formula; symmetry; functional; result
LiCuFeSnS4; I-4; r²SCAN; "largest atomic moment 3.27 μB; lead of parallel spins over the best other order -18 meV per magnetic atom"
TiSBr; #59; r2SCAN+rVV10, from the optical spectrum; plasma energy of the free electrons 1.54 eV